Q: What does r2SCAN give for Ir2BeB2 [I4/mmm]?
A: The net moment is 0.0 μB/atom.

Task: estimate the r2SCAN result for BiPbPd3Dy2 [R3m] (remark: 4f moments left out).
Answer: net moment 0.0 μB/atom

Q: What does r2SCAN+rVV10 give for Zr2N2ICl [P2/m]?
A: The net moment is 0.0 μB/atom.

Q: What does r2SCAN give for Ga2CuSi2As5 [C2]?
A: The net moment is 0.0 μB/atom.